Simulation summary

compound  case  theory  remark  additional specific resistance due to the solute [fΩ m²]  RA product [fΩ m²]  mean probability of electron backscattering at the interface [%]  Landauer conductance per unit cross-sectional area [×10¹⁵ S/m²]
Ta at the Σ = 9 (114)[1-10] symmetric tilt grain boundary in bcc Mo  substituting for Mo, 1.19 solute atoms per nm²  r2SCAN + Landauer transport  this method missed its lab check on pure metals' clean boundaries; may not be converged  -0.020  0.871  51.7  0.5935